DFT results

Calculations on interstitial H paired with F sitting off-centre in the Al vacancy in aluminium [Fm-3m] (supercell of 108 sites, d(F–H) = 2.56 Å, no host neighbors in common, CN(F–Al) = 3, CN(H–Al) = 3) with DFT (r2SCAN) yield a shortest H-Al interatomic distance of 1.83 angstrom.
With DFT (r2SCAN), we obtain for interstitial H at the (112)[1-10] symmetric tilt grain boundary in θ-CuAl2 (1.21 solute atoms per nm²) (remark: may include another fault beside the boundary; a lower structure may exist) a nearest-neighbor H-Al distance (shortest) of 1.67 angstrom and a dilation normal to the GB plane relative to the clean GB of 0.04 angstrom.
Calculations on a hydrogen interstitial (H_i) in scandium trialuminide [Pm-3m] (a further low-energy defect structure, 6 Al adjacent to the H atom, which lies 2.04 Å from the closest ideal Al site) with DFT (r2SCAN) yield a shortest H-Al interatomic distance of 2.01 angstrom.